DFT results

[DFT (PBEsol)] (0001) hexagonal close-packed zirconium surface, film thickness 15.5 Å: E_vac − E_F = 3.68 eV; vs experiment: Zr (P63/mmc): work function 4.12 eV (thermionic emission)
[DFT (PBEsol)] (100) rutile vanadium dioxide surface (P4₂/mnm), film thickness 4.5 Å: E_vac − E_F = 5.44 eV; vs experiment: VO2 (P21/c): work function 4.81 eV
[DFT (r2SCAN)] (110) CuSn₄ surface (Ccce), film thickness 5.6 Å: E_vac − E_F = 4.41 eV
[DFT (PBEsol)] (010) VW surface (Cmmm), film thickness 8.8 Å: E_vac − E_F = 4.90 eV
[DFT (PBE)] YAuSn, (101̄0) surface slab, thickness of about 8 Å, with substitution of the outermost Sn by Al: E_vac − E_F = 4.32 eV
[DFT (PBE)] (100) Mn₂RuGe surface (Ama2), film thickness 6.1 Å: E_vac − E_F = 4.59 eV
[DFT (PBE)] (100) ordered W₀.₅Mo₀.₅Si₂ surface (C2/m), film thickness 3.9 Å: E_vac − E_F = 4.48 eV
[DFT (PBEsol)] (101̄0) TiNbC₂ surface (R3̄m), film thickness 5.4 Å: E_vac − E_F = 4.05 eV
[DFT (PBE)] hafnium carbide, (001) surface slab, ca. 12 Å thick: E_vac − E_F = 4.14 eV
[DFT (PBE)] (010) TaNb₂N₃ surface (Amm2), film thickness 7.4 Å: E_vac − E_F = 4.18 eV
[DFT (PBEsol)] (101̄0) hcp aluminum surface, film thickness 9.8 Å: E_vac − E_F = 4.17 eV; vs experiment: Al (phase not stated): work function 4.2 eV (mean of literature values)
[r2SCAN+SOC] (001) palladium surface, film thickness 5.8 Å: E_vac − E_F = 5.08 eV; vs experiment: Pd (Fm-3m): work function 5.12 eV (given as chemical potential of solid metal)
[DFT (LDA)] (110) B2 LiAg surface, film thickness 11.1 Å: E_vac − E_F = 3.69 eV
[AM05] (110) ordered Hf₀.₅Ti₀.₅Si₂ surface (F222), film thickness 4.2 Å: E_vac − E_F = 3.33 eV
[vdW-DF-C09] (001) palladium diantimonide surface (Pa3̄), film thickness 9.7 Å: E_vac − E_F = 4.28 eV
[DFT (PBE)] TiNbN2 (P-6m2), (11-20) surface, 7.3 Å film: E_vac − E_F = 3.50 eV